Simulation summary

Q: What does CCSD(T)//ωB97X-D3(BJ) give for gaseous Rh(CO)(NH3) (name: ammine(carbonyl)rhodium) (remark: not checked against measurements; a ground state's spin is unsure)?
A: The adiabatic ionization energy is 7.00 eV.

Q: What does PBE0-D3(BJ)//ωB97X-D3(BJ) give for gaseous Fe(CO)3(NCMe) (name: (acetonitrile)tricarbonyliron) (remark: not checked against measurements; a ground state's spin is unsure)?
A: The adiabatic ionization energy is 6.27 eV.

Task: estimate the B2GP-PLYP-D3(BJ)//ωB97X-D3(BJ) result for gaseous RuO2(OH)2 (name: dihydroxodioxoruthenium) (remark: not checked against measurements; spin-contaminated).
Answer: adiabatic ionization energy 10.80 eV

Task: estimate the ωB97M-V//ωB97X-D3(BJ) result for gaseous MoOCl2(SMe2) (name: dichloro(dimethyl sulfide)oxomolybdenum) (remark: not checked against measurements; a ground state's spin is unsure).
Answer: adiabatic ionization energy 7.37 eV

Task: estimate the ωB97M-V//ωB97X-D3(BJ) result for gaseous RuF3(OH) (name: trifluoro(hydroxo)ruthenium) (remark: not checked against measurements; a ground state's spin is unsure).
Answer: adiabatic ionization energy 10.54 eV, electron affinity at the fixed neutral geometry 3.79 eV and adiabatic electron affinity E_ea 4.14 eV

Task: estimate the PBE0-D3(BJ)//ωB97X-D3(BJ) result for gaseous GaHMeCl (name: chlorohydrido(methyl)gallium) (remark: not checked against measurements).
Answer: adiabatic ionization energy 9.68 eV, adiabatic electron affinity E_ea 0.57 eV and anion vertical electron detachment energy (VEDE) 1.57 eV

Q: What does r2SCAN-D4//ωB97X-D3(BJ) give for gaseous C2H2 (name: acetylene)?
A: The adiabatic ionization energy is 11.11 eV.

Task: estimate the PBE0-D3(BJ)//ωB97X-D3(BJ) result for gaseous SiHFBr (name: bromofluorosilyl radical).
Answer: adiabatic ionization energy 8.02 eV